LiVIr2 [Fm-3m] by DFT-r2SCAN => ρ 14.44 g cm⁻³, energy relative to competing phases -85 meV per atom, E_coh per atom 5.68 eV atom⁻¹, DOS at the Fermi level 0.10 per eV per atom
RhBi₃ [Pnma, orthorhombic] by DFT-r2SCAN => ΔHf -0.02 eV atom⁻¹
chalcopyrite Ga₂AsP [I-42d, tetragonal] by DFT-HSE06 => mean atomic volume 21.6 Å³ per atom
Tl2PtS2 [Pbam] by r2SCAN+rVV10 => calculated minimum vertical gap between the valence and conduction bands 0.92 eV
La₂VTcO₆ [R-3, rhombohedral] by r2SCAN+U => ρ 6.94 g cm⁻³, energy relative to competing phases 36 meV per atom
perovskite LaWN₃ by r2SCAN+D4 => ΔHf -1.29 eV atom⁻¹
Mn₂FeSiO₅ [P-1, triclinic] by r2SCAN+U => net magnetic moment μ 0.00 μB per atom
cubic Cs₂HfBr₆ by DFT-PBE => net magnetic moment μ 0.00 μB per atom
K₃TaSe₅ [P6₃/m, hexagonal] by r2SCAN+rVV10 => ρ 4.65 g cm⁻³, energy relative to competing phases 48 meV per atom, E_coh per atom 3.85 eV atom⁻¹, DOS at the Fermi level 0.53 per eV per atom
Na₂NbF₇ [C2, monoclinic] by DFT-PBE => ρ 2.50 g cm⁻³, energy relative to competing phases 4 meV per atom, E_coh per atom 4.78 eV atom⁻¹
AgHgVO₄ [Pc, monoclinic] by DFT-r2SCAN => bulk elastic modulus 46 GPa
V₂WB₂P₂ [P6₃/mmc, hexagonal] by DFT-r2SCAN => bulk elastic modulus 245 GPa